First-principles data

Q: What does r2SCAN+U+rVV10 give for Zn3MnO4 (space group P3m1) (substrate: ZnO(0001))?
A: The misfit strain for the best simple lattice match to ZnO(0001) is 0.6 %, the misfit strain for the best symmetry-preserving match to ZnO(0001) is 0.6 %, the epitaxial strain on ZnO(0001) (best simple symmetry-preserving lattice match) is 0.6 % and the minimum coincidence cell area A_min on ZnO(0001) for misfit up to 2% is 9.00 Å².